Task: estimate the PBEsol result for barium manganite in #186 (AFM stacking of FM (101̄0) layers).
Answer: max. atomic spin moment m_s 2.680 μB and energy difference ΔE with respect to the ferromagnetically initialised state -5.14 meV per Mn atom
Measurements on BaMnO3 (hexagonal, P63/mmc) find an ordered moment of 3 μB (for Mn, 1.8 K).

Q: What does r2SCAN give for AgCu₃Ni₂Sn₂ in #25 (under uniaxial strain of -0.75% in the [100] direction)?
A: The electronic DOS in a window of about ±0.2 eV centered on the Fermi energy is 0.422 states/eV per atom, the energy relative to the unstrained structure is 0.280 meV/atom and the longitudinal stress in uniaxial tension (+) or compression (−) is -0.461 GPa.

Q: What does PBE+D3(BJ) give for PdSeTe in #156?
A: The E_form is -0.3 eV per atom.

Task: estimate the PBEsol result for C₂SiZr in #186 ((0001) biaxial strain, ε = +3%).
Answer: lowest zone-centre optic mode frequency (negative when imaginary) 44.25 cm⁻¹

Task: estimate the PBE result for ordered Hf₀.₅Zr₀.₅GeO₄ in #3.
Answer: calculated band gap 3.1 eV

Q: What does r2SCAN+D3(BJ) give for ordered In₀.₂₅Ga₀.₇₅Se in #8 ((100) biaxial strain, ε = -0.8%)?
A: The mean atomic volume is 25 A^3/atom.

Q: What does WC give for AlCuSn in #107?
A: The calculated band gap is 0.0 eV.

Task: estimate the r2SCAN result for AgGaOTe in #160 (under 4 GPa pressure).
Answer: electronic DOS in a window of about ±0.2 eV centered on the Fermi energy 0.332 states/eV per atom

Task: estimate the PBEsol result for CuMgZn₂ in #225.
Answer: mean atomic volume 14 A^3/atom

Q: What does PBEsol give for a sheet of germanium monosulfide?
A: The electron affinity is 3.3 eV.

Q: What does PET-MAD-S 1.6 (machine-learned potential) give for AlNbO₆Pb₂ in #25 ((001) biaxial strain, ε = +0.75%)?
A: The energy relative to the unstrained structure is 1.209 meV/atom and the average in-plane stress (tensile positive) is 2.114 GPa.

Task: estimate the PBE+U result for Na₄O₄TlV in #59.
Answer: magnetic moment 0.2 μ_B/atom

Task: estimate the MACE-MPA-0 (machine-learned potential) result for Cu₂GeO₂ in #15.
Answer: lowest zone-centre optic mode frequency (negative when imaginary) 39.57 cm⁻¹

Task: estimate the WC result for RbCu4S3 in P4/mmm (remark: doubtful: it includes the strain energy of another functional's geometry).
Answer: E_form -0.4 eV per atom

Q: What does PBEsol give for WO3 in P4/nmm (-1.5% biaxial strain in the (001) plane) (remark: doubtful)?
A: The CBM effective mass is 0.25 m_0.
In experiments on unstrained WO3 (P21/c), the electron mass is 0.9 m_e (298 K, approximate value).

Q: What does PBE give for 6H-silicon carbide in #186 (remark: doubtful: the k-points may have missed a band edge, or a crossing of bands)?
A: The CBM effective mass is 0.50 m_0.
In experiments on it, the electron mass is 0.69 m_e (6H).

Task: estimate the PBE result for tetragonal potassium hexachlorostannate ((001) biaxial strain, ε = +1.2%).
Answer: (001) out-of-plane strain -1.052 %

Q: What does GW (G0W0@LDA) give for B2 rubidium chloride?
A: The calculated band gap is 7.7 eV.
Experimentally, RbCl (NaCl structure, Fm-3m) has a band gap of 8.35 eV.

Task: estimate the PBEsol result for C₂HfW in #166.
Answer: density ρ 14.43 g/cc, ⟨d_NN⟩ 2.212 Å, a-axis lattice constant 3.152 Å, unit cell dimension c 15.50 Å and average of the 6 shortest interatomic distances from the W site 2.191 Å

Task: estimate the LDA result for BaO₆PbZr₂ in #25 (under uniaxial strain of +3% in the [001] direction).
Answer: energy relative to the unstrained structure 5.743 meV/atom

Q: What does PBEsol give for Hg₄InSr₂Tl in #166 (-3.6% axial strain along [0001] at fixed cross-section)?
A: The ⟨d_NN⟩ is 3.105 Å, the shortest Hg–X distance (X in the first shell) is 3.055 Å and the longest Hg–neighbour distance in the first coordination sphere is 3.685 Å.

Q: What does rigid-ion Morse (force field) give for ordered Sn₀.₂₅Ge₀.₂₅Si₀.₅O₂ in #65 ((001) biaxial strain, ε = +1.6%)?
A: The energy relative to the unstrained structure is 7.101 meV/atom and the average in-plane stress (tensile positive) is 7.260 GPa.

Task: estimate the PW91 result for a sheet of InSbSe₂Te (at the lattice parameters of BiSbSe₂Te) (remark: doubtful).
Answer: ionization potential 5.7 eV

Task: estimate the PBEsol result for L12 Pt₃Ti in #221 ((001) biaxial strain, ε = +2.4%).
Answer: lowest zone-centre optic mode frequency (negative when imaginary) 84.57 cm⁻¹